Simulation summary

Task: estimate the DFT-HSE06 result for Li on Zn's site next to Mg on Zn's site in InGaZnO4 (P2/m) (Ga and Zn ordered in rows, charge +1, spin 1, about Cs symmetry, nucleus: Ga with 4 O at 1.84 to 1.87 Å, 2.67 Å from the atom with the most spin, mean of 2 alike) (remark: the isotropic part lacks core polarization).
Answer: ⁶⁹Ga principal hyperfine coupling constant (smallest in magnitude) -17.5 MHz, intermediate-magnitude principal value of the ⁶⁹Ga hyperfine tensor -18.1 MHz and gallium-69 hyperfine parameter along the principal axis of strongest coupling -18.4 MHz

Q: What does DFT-HSE06 give for a sulfur–lithium defect pair (SO–LiGa) in monoclinic gallium oxide (charge +1, spin 1/2, on the Ga site with 4 O at a mean 1.84 Å and the O site with 3 Ga at a mean 1.91 Å, about C1 symmetry, nucleus: Ga with 4 O at 1.81 to 1.94 Å, 2.94 Å from the atom with the most spin) (remark: this charge is never the stable one; the isotropic part lacks core polarization)?
A: The ⁶⁹Ga principal hyperfine coupling constant (smallest in magnitude) is 16.3 MHz, the intermediate-magnitude principal value of the ⁶⁹Ga hyperfine tensor is 16.6 MHz and the gallium-69 hyperfine parameter along the principal axis of strongest coupling is 25.1 MHz.